Calculations on GeSi5 (P3m1) with optB88-vdW (remark: doubtful: it includes the strain energy of another functional's geometry) yield a formation energy per atom of 0.02 eV atom⁻¹.
Calculations on monoclinic GeNiPdSi (Pm) with r2SCAN (remark: doubtful: it includes the strain energy of another functional's geometry) yield a formation energy per atom of -0.36 eV atom⁻¹.
Calculations on BaCd2CTe (P3m1) with PBE yield a formation energy per atom of 0.04 eV atom⁻¹.
With PBE, we obtain for rhombohedral RuNi intermetallic (R$\bar{3}$m) a formation energy per atom of 0.16 eV atom⁻¹.
Calculations on tetragonal MnFe$_{2}$Ni$_{2}$ intermetallic (I4mm) with MACE-MPA-0 (machine-learned potential) yield a formation energy per atom of 0.01 eV atom⁻¹.
Calculations on a sheet of ScFeCl6 with PBE yield a formation energy per atom of -1.44 eV atom⁻¹.
With LDA, we obtain for YSc6N7 (R-3m) (remark: doubtful: it includes the strain energy of another functional's geometry) a formation energy per atom of -2.25 eV atom⁻¹.
With PET-MAD-S 1.6 (machine-learned potential), we obtain for monoclinic AlGa$_{2}$NP$_{2}$ (Cm) a formation energy per atom of -0.56 eV atom⁻¹.
With PBEsol, we obtain for PdPtTe2 (P21/m) (remark: doubtful) a formation energy per atom of -0.32 eV atom⁻¹.
Calculations on CoPtNi2Si4 (Pm) with LDA (remark: doubtful: it includes the strain energy of another functional's geometry) yield a formation energy per atom of -0.65 eV atom⁻¹.
With r2SCAN, we obtain for monoclinic C$_{3}$Ge$_{3}$PbSi$_{5}$ (Cm) a formation energy per atom of 0.36 eV atom⁻¹.
Calculations on LiCa3MgB3N6 (R-3m) with PET-OMat-S (machine-learned potential) yield a formation energy per atom of -1.11 eV atom⁻¹.
With PET-OMat-S (machine-learned potential), we obtain for trigonal CGe$_{7}$ (P$\bar{3}$m1) a formation energy per atom of 0.34 eV atom⁻¹.
With PBE, we obtain for trigonal AlAsGaSb (P3m1) a formation energy per atom of -0.23 eV atom⁻¹.
With PW91, we obtain for orthorhombic titanium vanadium oxide (TiVO$_{4}$) (Cmmm) (remark: doubtful: it includes the strain energy of another functional's geometry) a formation energy per atom of -2.78 eV atom⁻¹.
With LDA, we obtain for TiSnS2Se2 (Pm) (remark: doubtful: it includes the strain energy of another functional's geometry) a formation energy per atom of -0.84 eV atom⁻¹.